Computed values

r²SCAN run on CdInSbSe, (11-20) film, about 9 Å thick (on the ordered crystal's own axes) finished: conduction band minimum below the vacuum level = 3.82 eV
r²SCAN run on ordered Sn0.5Ge0.5Se, atomically thin sheet finished: conduction band minimum below the vacuum level = 3.33 eV
HSE run on YScCr2O8 [I-4m2], (100) facet, 3.5-Å-thick slab (remark: doubtful) finished: conduction band minimum below the vacuum level = 4.50 eV
LDA run on AgAlSe2 [P42/m], (101) facet, 17.2-Å-thick slab finished: conduction band minimum below the vacuum level = 3.75 eV
rev-vdW-DF2 run on ordered In0.5Ga0.5S [Cm], atomically thin sheet, 2-layer-thick film (remark: doubtful) finished: conduction band minimum below the vacuum level = 4.03 eV
HSE run on Ge2O3, neutral V_Ge defect (3-fold site) in a sheet, 30 atoms per supercell finished: conduction band minimum below the vacuum level = 1.99 eV
LDA run on NaLaSe2 [R-3m], (11-20) facet, 13.0-Å-thick slab finished: conduction band minimum below the vacuum level = 2.94 eV
r²SCAN run on Al2B3P4As [R3m], (11-20) facet, 3.5-Å-thick slab finished: conduction band minimum below the vacuum level = 4.42 eV
r²SCAN+rVV10 run on CdZrF6 [Fm-3m], (001) facet, 8.4-Å-thick slab finished: conduction band minimum below the vacuum level = 3.93 eV
HSE run on HgIn4P4S [R3m], (11-20) facet, 4.2-Å-thick slab finished: conduction band minimum below the vacuum level = 3.38 eV
vdW-DF2 run on KCuCl2, (11-20) thin film, thickness t ≈ 10 Å (ordered-cell indices) finished: conduction band minimum below the vacuum level = 2.83 eV
HISS run on CaMgSb2 [Pmmn], (100) surface, 8.7 Å film finished: conduction band minimum below the vacuum level = 3.56 eV
vdW-DF2 run on ordered PbS0.2Se0.4Te0.4 [Immm], (001) facet, 11.0-Å-thick slab finished: conduction band minimum below the vacuum level = 4.46 eV
r²SCAN+rVV10 run on SnPtO4 [I41md], (110) surface, 9.3 Å film finished: conduction band minimum below the vacuum level = 6.35 eV
HSEsol run on CdSe [P42/mnm], (001) facet, 10.8-Å-thick slab finished: conduction band minimum below the vacuum level = 4.18 eV [expt.: CdSe (hexagonal, P63mc): electron affinity = 4.95 eV]
LDA run on CdIn4Sb4S [R3m], (11-20) facet, 6.8-Å-thick slab finished: conduction band minimum below the vacuum level = 4.48 eV
LDA run on ordered Ga0.2Al0.8P0.4As0.6 [R3m], (11-20) facet, 4.0-Å-thick slab finished: conduction band minimum below the vacuum level = 3.97 eV
HSE run on KNbO3 [R-3], (11-20) facet, 10.9-Å-thick slab finished: conduction band minimum below the vacuum level = 2.09 eV
r²SCAN+SOC run on Cs2Al2P2S [C2/m], (010) facet, 9.9-Å-thick slab finished: conduction band minimum below the vacuum level = 1.75 eV
GGA-PBEsol run on ZrBrCl, atomically thin sheet finished: conduction band minimum below the vacuum level = 3.92 eV
r²SCAN run on Li2Cu2TiS4 [I-42m], (001) facet, 22.5-Å-thick slab finished: conduction band minimum below the vacuum level = 2.07 eV
r²SCAN run on CdInSbS [R3m], (11-20) facet, 11.0-Å-thick slab finished: conduction band minimum below the vacuum level = 3.96 eV
SOGGA run on NaSrAs [F-43m], (110) facet, 15.1-Å-thick slab finished: conduction band minimum below the vacuum level = 2.69 eV
HSE run on Cs2SrPb2Se4 [C2/m], (100) facet, 8.3-Å-thick slab finished: conduction band minimum below the vacuum level = 2.58 eV